First-principles data

[optB88-vdW//rev-vdW-DF2] loss of one O atom from adsorbed CO2 to the Ir(211) surface, leaving CO* and O*, at an oxygen precoverage of 5.5 atoms per nm², 1.09 nm² cell (remark: the same calculation in rev-vdW-DF2 missed its lab check on clean surfaces' barriers): E_a from the adsorbed reactant = 0.90 eV, reverse activation energy relative to the separately adsorbed products = 0.85 eV, saddle-point energy with respect to the gaseous reactant = 0.56 eV
[RPBE//rev-vdW-DF2] the reaction Co(iPr-dad)2* → Co(CH3CH(CH3)NCHCNCH(CH3)CH3)(iPr-dad)* + H* on Si-terminated CoSi2(111) precovered with 2.0 N(CH3)2 per nm², 1.49 nm² cell, iPr-dad: 1,4-diisopropyl-1,4-diazabutadiene (remark: the barrier may be too high, as the path starts above the reactants' lowest state; the reactant is unbound in this method, so this means little): E_a from the adsorbed reactant = 1.45 eV
[r2SCAN+rVV10//rev-vdW-DF2] the reaction Ni(tmeda)Cl2* → NiCl2* + tmeda* on Ni/Si-terminated NiSi(111) precovered with 3.9 I per nm², 1.54 nm² cell, tmeda: tetramethylethylenediamine (remark: the same calculation in rev-vdW-DF2 missed its lab check on clean surfaces' barriers; the path may rise further; only an estimate, as no saddle converged; may be bound too weakly, as this method favours another spin): E_a from the adsorbed reactant = 0.36 eV
[r2SCAN+rVV10//rev-vdW-DF2] reaction Ru(chd)(CO)3* → Ru(cyclo[CH2CHCHCHCHCH])(CO)3* + H* on Al-terminated RuAl(100) precovered with 6.2 CH3 per nm², 1.61 nm² cell, chd: 1,3-cyclohexadiene (remark: the same calculation in rev-vdW-DF2 missed its lab check on clean surfaces' barriers; the barrier may be too high, as the path starts above the reactants' lowest state): E_a from the adsorbed reactant = 2.34 eV, saddle-point energy with respect to the gaseous reactant = 1.44 eV
[r2SCAN+rVV10//rev-vdW-DF2] bond scission of adsorbed Al(CH3)2 that gives Al(CH3)* and CH3* on the Al-terminated (100) surface of NiAl (remark: the same calculation in rev-vdW-DF2 missed its lab check): E_a from the adsorbed reactant = 0.16 eV
[rev-vdW-DF2] elementary step cyclo[CH2CH2CH2CHCH]* → cyclo[CH2CH2CHCHCH]* + H* on the Rh(100) surface (remark: this method missed its lab check): E_a from the adsorbed reactant = 0.27 eV, saddle-point energy with respect to the gaseous reactant = -1.32 eV
[RPBE//rev-vdW-DF2] formation of Al(CH3CH(CH2)CH3)* and F* from Al(CH3CH(CH2)CH3)F* on the Al-terminated (10-11) facet of Ni2Al3: E_a from the adsorbed reactant = 0.18 eV
[RPBE//rev-vdW-DF2] reaction Ru(EtCp)2* → Ru(EtCp)* + (EtCp)* on Ru(10-15) precovered with 11.8 H per nm², 1.69 nm² cell (remark: an adsorbate's ring lies on the surface, and has nearly left its metal; an adsorbed state may be short-lived; the reactant is unbound in this method, so this means little): E_a from the adsorbed reactant = 0.53 eV
[r2SCAN+rVV10//rev-vdW-DF2] reaction Ti(N(CH3)2)2Cl2* → Ti(CH3NCH2)(N(CH3)2)Cl2* + H* on Si-terminated C54-TiSi2(111) precovered with 7.3 CH3 per nm², 1.36 nm² cell (remark: the same calculation in rev-vdW-DF2 missed its lab check on clean surfaces' barriers; the surface itself rearranges; the layer rearranges into a lower form than its reference; an adsorbed state may be short-lived; the layer has a lower arrangement that the search missed; counts from the reactant's rearranged layer; may include a further rebuilding of the surface): E_a from the adsorbed reactant = 1.64 eV
[optB88-vdW//rev-vdW-DF2] the reaction Si(CH3)(OC(CH3)(CHC(CH3)(O)))* → SiOC(CH3)(CHC(CH3)(O))* + CH3* on Pt(111) (remark: the same calculation in rev-vdW-DF2 missed its lab check; the barrier may be too low, as DFT didn't follow the whole path): E_a from the adsorbed reactant = 1.48 eV
[optB88-vdW//rev-vdW-DF2] reaction MoCp(CO)2(NO)* → MoCp(CO)2* + NO* on Mo(110) precovered with 9.1 CO per nm², 1.75 nm² cell (remark: the same calculation in rev-vdW-DF2 missed its lab check on clean surfaces' barriers; an adsorbed state may be short-lived; the barrier may be too high, as the path starts above the reactants' lowest state; the saddle has no imaginary mode on a rigid slab; a lower path, on which other bonds change too, may exist): E_a from the adsorbed reactant = 1.82 eV
[RPBE//rev-vdW-DF2] reaction Si3H8* → SiH3SiH2* + SiH3* on the Co/Si termination of CoSi(100) precovered by Cp at 1.9 per nm², 1.56 nm² cell (remark: an adsorbate has partly split; an adsorbed state may be short-lived; it may split as it lands): E_a from the adsorbed reactant = 0.33 eV
[optB88-vdW//rev-vdW-DF2] reaction Hf(cyclo[C(CH2)CHCHCHCH])* → Hf* + cyclo[C(CH2)CHCHCHCH]* on Hf/N-terminated HfN(100) (remark: the same calculation in rev-vdW-DF2 missed its lab check; DFT didn't follow the whole path): E_a from the adsorbed reactant = 1.56 eV
[RPBE//rev-vdW-DF2] Ti(CH3)Cl3(ads) → Ti(CH3)Cl2(ads) + Cl(ads) on Ti5Si3(0001) with mixed Si/Ti termination (remark: the program warned about an electronic state; it probably has a faster way to split): E_a from the adsorbed reactant = 0.17 eV, saddle-point energy with respect to the gaseous reactant = -1.22 eV
[RPBE//rev-vdW-DF2] splitting of surface-bound WO2Cl2 into adsorbed WO2Cl and one chlorine adatom on the silicon-terminated (112) face of tetragonal WSi2 precovered with 12.9 oxygen atoms per square nanometer, 1.24 nm² cell (remark: the surface itself rearranges; an adsorbed state may be short-lived; it may split as it lands; may include a further rebuilding of the surface): E_a from the adsorbed reactant = 1.55 eV
[optB88-vdW//rev-vdW-DF2] surface step CHCCHCHCC* → CCHCHCC* + CH* on Al-terminated ZrAl3(110) with the D0₂₃ structure (remark: the same calculation in rev-vdW-DF2 missed its lab check): E_a from the adsorbed reactant = 1.03 eV
[RPBE//rev-vdW-DF2] dissociation of adsorbed SiF2CH3 into adsorbed SiFCH3 and F on Mo/Si-terminated tetragonal MoSi2(110): E_a from the adsorbed reactant = 0.73 eV
[r2SCAN+rVV10//rev-vdW-DF2] the reaction Cu(acac)2* → Cu(acac)* + acac* on Al-terminated θ-CuAl2(001) precovered with 2.7 C2H5 per nm², 1.83 nm² cell, acac: acetylacetonate (remark: the same calculation in rev-vdW-DF2 missed its lab check on clean surfaces' barriers; the surface itself rearranges; it may split as it lands; the saddle has no imaginary mode on a rigid slab; an earlier saddle may be higher): E_a from the adsorbed reactant = 0.59 eV
[rev-vdW-DF2] *SiCl2 → *SiCl + *Cl on Mo5Si3(110) (Si-terminated) (remark: this method missed its lab check): E_a from the adsorbed reactant = 0.77 eV, saddle-point energy with respect to the gaseous reactant = -1.79 eV
[RPBE//rev-vdW-DF2] the reaction cyclo[CCCHCHCH]* → CHCHCHCC* on Al/Cu-terminated η2-CuAl(001) (axes b < c < a): E_a from the adsorbed reactant = 1.83 eV
[optB88-vdW//rev-vdW-DF2] SiHCl3* dissociation to SiHCl2* + Cl* on the (110) face of Si-terminated Mo3Si carrying 3.0 CO per nm², 1.35 nm² cell (remark: the same calculation in rev-vdW-DF2 missed its lab check on clean surfaces' barriers; DFT didn't follow the whole path): E_a from the adsorbed reactant = 0.12 eV, reverse activation energy relative to the separately adsorbed products = 0.92 eV
[rev-vdW-DF2] the reaction SiH2I2* → SiH2I* + I* on Si-terminated NiSi2(111) precovered with 8.7 Cl per nm², 1.15 nm² cell (remark: this method missed its lab check on clean surfaces' barriers; the surface itself rearranges; the barrier may be too high, as the path starts above the reactants' lowest state; the layer rearranges into a higher form than its reference, and a lower one may exist): E_a from the adsorbed reactant = 2.42 eV